r2SCAN predicts that PdGe13Si17P (P1) has a plasma frequency of 1.54 eV, a rms Fermi velocity of 3.67 ×10⁵ m/s, a resistivity times mean free path of 81.9 ×10⁻¹⁶ Ω m², a lowest plasma frequency of 0.68 eV, a highest plasma frequency of 2.42 eV and a resistivity times mean free path along best axis of 35.2 ×10⁻¹⁶ Ω m².